{"compound": "the first transition state in the aqueous cleavage of the Mo-N bond of MoO2(OH)-NHMoO2OH (a cluster model of the oxidised surface of a nitride of Mo) by HCl", "system": "3 further explicit waters, etchant at 1 mol/L, its parts already together, a path on which the metal first binds the new group; at this point: Mo-Cl forms", "method": "B3LYP-D4/C-PCM", "internuclear distance of the scissile Mo–N bond to the leaving group [Å]": 2.050, "imaginary frequency (absolute value) [cm-1]": 45, "interatomic distance r(Mo-Cl) for the developing bond [Å]": 3.696, "angle of the bond being formed to the leaving-group bond [deg]": 79}